HSE06 run on alpha-tin selenide finished: calculated Eg = 1.07 eV [experiment: band gap = 0.9 eV (orthorhombic)]
MACE-MPA-0 (machine-learned potential) run on YCuOS (space group #25) finished: Voigt–Reuss–Hill shear modulus = 32.44 GPa, E_VRH = 87.06 GPa